DFT results

| formula | symmetry | system | functional | remark | result |
|---|---|---|---|---|---|
| triclinic Si<sub>3</sub>GeP<sub>4</sub>SeO | No. 1 | - | MACE-MPA-0 (machine-learned potential) | - | modulus of rigidity (Hill average) 27.38 GPa; polycrystalline Young's modulus (Hill) 68.24 GPa; Poisson's ratio (Voigt–Reuss–Hill average) 0.246; isotropic aggregate V<sub>P</sub> 5.144 km s⁻¹; polycrystalline shear wave velocity 2.984 km s⁻¹; elastic Debye temperature θ<sub>D</sub> 361.5 K |
| cubic LaMnO<sub>3</sub> | No. 221 | - | DFT (LDA) | - | magnetic moment per atom 0.71 μ_B/atom |
| tetragonal GeSi<sub>2</sub> | No. 119 | -1% [001] uniaxial strain | Tersoff (force field) | - | cell volume per atom 20.8 Å³/atom |
| orthorhombic Sn<sub>2</sub>GeSiO<sub>8</sub> | No. 65 | - | DFT-PBEsol | - | cell volume per atom 10.4 Å³/atom |
| monoclinic Mn<sub>2</sub>Fe<sub>5</sub>CoB<sub>4</sub> | No. 6 | - | DFT (LDA) | - | cell volume per atom 8.2 Å³/atom |
| monoclinic Co<sub>2</sub>NiSn<sub>2</sub>S<sub>2</sub> | No. 12 | under biaxial strain of -1.5% in the (001) plane | DFT-PBE | - | cell volume per atom 15.9 Å³/atom |
| tetragonal LiLaSb<sub>2</sub>O<sub>7</sub> | No. 119 | - | DFT (LDA) | - | computed E<sub>g</sub> 0.28 eV |
| Mg5Zn2O7 | C2/m | +3% biaxial strain in the (100) plane | DFT-PBEsol | - | CBM effective mass 0.27 m₀ |
| tetragonal Ge<sub>2</sub>SnTiO<sub>6</sub> | No. 123 | - | DFT-PBEsol | - | cell volume per atom 12.1 Å³/atom |
| cubic perovskite caesium cadmium fluoride | - | - | DFT-PBEsol | - | cell volume per atom 17.8 Å³/atom |
| MgZnTe2 | P4/mmm | - | DFT (r2SCAN) | - | cell volume per atom 25.0 Å³/atom |
| cubic Ag<sub>2</sub>HgSn | No. 216 | - | PET-OMAD-S (machine-learned potential) | without LO-TO splitting | highest Γ-point phonon frequency 99 cm⁻¹ |